First-principles data

Q: What does PBE0-D3(BJ) give for the gas-phase reaction SiHF3 → SiHF2 + F?
A: The Si-F bond length to the leaving ligand in the reactant is 1.573 Å, the total Mayer-Wiberg bond order to the leaving ligand is 0.69, the relaxed force constant of the dissociating bond is 591 N/m, the Σq_Bader over the atoms of the leaving ligand, reactant state is -0.85 e and the vertical electronic dissociation energy (unrelaxed fragments) is 666 kJ/mol.